Crystal & Space group & System & Theory & Remark & Result \\
\hline
Chevrel-phase Mo$_{6}$LaS$_{8}$ & - & neutral missing Mo atom (v$_\text{Mo}$), supercell size: 30 atoms & GGA-PBE & doubtful: the average over energy may be far from the value at the Fermi level itself, and can even change the other way & density of states within about 0.4 eV of the Fermi energy 0.327 states/eV per atom \\
Ni$_{2}$Fe & #139 & Cr on the Fe site (Cr$_\text{Fe}$), substituted fraction x = 1/9 & GGA-PBEsol & doubtful & density of states within about 0.4 eV of the Fermi energy 1.033 states/eV per atom; near-E$_{F}$ spin polarization -35.49 %; total spin moment m$_{s}$ of the cell 26.81 μB; largest atomic spin magnetic moment 2.476 μB \\